Simulation summary

coincidence interface of NiAl(110) with Ta-terminated WC-type TaN(0001), coincidence-site match of 13:20 surface cells, θ = 16.1°, TaN strain 1.5%, -0.6% | DFT (r2SCAN) (remark: this method missed its lab check; an idealized interface) | work of adhesion: 4.13 J/m²